Computed values

When interstitial H (charge -1; 8.9 Å into the Si from the interface; nearest its centre are H at 0.0 Å, Si at 1.7 Å and Si at 2.5 Å) in a stack of SiO2 on Si(001) is calculated with PBEsol on HSE06 geometries (remark: atoms' shifts narrowly missed their lab check; one small model of the interface), the initial-state Si 2p binding-energy shift caused by the defect (one atom 1.7 Å from the defect's centre) is -0.46 eV, the initial-state Si 2p binding-energy shift caused by the defect (mean over 3 atoms 2.5 Å from the defect's centre) is -0.35 eV, the initial-state Si 2p binding-energy shift caused by the defect (mean over 3 atoms 2.6 Å from the defect's centre) is -0.46 eV, the initial-state Si 2p binding-energy shift caused by the defect (mean over 3 atoms 2.9 Å from the defect's centre) is -0.29 eV, the initial-state Si 2p binding-energy shift caused by the defect (one atom 4.2 Å from the defect's centre) is -0.56 eV and the initial-state Si 2p binding-energy shift caused by the defect (one atom 4.3 Å from the defect's centre) is -0.28 eV.
When a Zn-on-Sn substitution (Zn_Sn) in rutile stannic oxide (charge state -2) is calculated with PBEsol (partly with r2SCAN force constants) + T-matrix (remark: not checked against measurements; the defect's scattering is probably a little low; a charged defect's resonance can depend on the cell's size; the change in the bonds probably reaches beyond the atoms calculated), the lowest resonant phonon-scattering frequency (sharp or broad, from the scattering phase shifts) is 5.9 THz.
When a Zn–Y defect pair (Zn_Al–Y_Al) in α-aluminum oxide [R-3c] (q = +1, S = 1, approximate C1 symmetry) is calculated with PBEsol on HSE06 geometries, the net spin on all the Al atoms is -0.02 electrons, the net spin on all the O atoms is 1.95 electrons, the net spin on all the Y atoms is 0.01 electrons and the net spin on all the Zn atoms is 0.06 electrons.
We ran r2SCAN+rVV10 on perovskite-phase BaZrO3 with 2 yttrium substituted for barium and 1 barium vacancy for every 8 formula units (lowest-energy supercell configuration found, free of stress, orthorhombic Pmm2, pseudocubic cell edges a ≤ b ≤ c) (remark: this method missed its lab check; the cell is polar, so this may be a frozen ferroelectric's response) and found that its soft-mode frequency along a is 232 cm-1, its soft-mode frequency along b is 237 cm-1, its soft-mode frequency along c is 204 cm-1, its soft-mode share of the ionic permittivity along a is 0.24, its soft-mode share of the ionic permittivity along b is 0.29 and its soft-mode share of the ionic permittivity along c is 0.26.